monoclinic (P21/c) HfO2 with Ca on 6.25% of the cation sites and Nb on 12.5% of the cation sites, stress-free, one quasi-random Hf26Nb4Ca2O64 cell by r²SCAN+rVV10 → mass density ρ 9.275 g/cm3, effective polar-mode frequency 340 1/cm
nickel monosilicide (#62), gallium atoms randomly occupying silicon lattice sites, Si-site fraction 24%, overall site fraction 12.0/100 by PBEsol (remark: a cell changed shape, which a film might not allow) → ρ_calc 6.67 g/cm3, ΔV/V0 vs. the defect-free crystal with equal site count (uncertainty ≥ 0.5 percentage points) 1.8 %
amorphous Mo₄₈Si₁₂O₄₀ (a-Mo₄₈Si₁₂O₄₀), rapidly cooled from the liquid state by PBEsol (remark: its elements have begun to separate, so it may depend on the cell's size; a learned potential made the glass) → dens. 7.06 g/cm3
solid Na4(C8H6F6NO)4 (C8H6F6NO has SMILES C=CCN=C(C=C([O-])C(F)(F)F)C(F)(F)F), molecular crystal, space group P21/c, 4 formula units per primitive cell, an ordered model of a disordered crystal by rev-vdW-DF2 → ρ_calc 1.705 g/cm3, lattice parameter along the unique axis 21.306 Å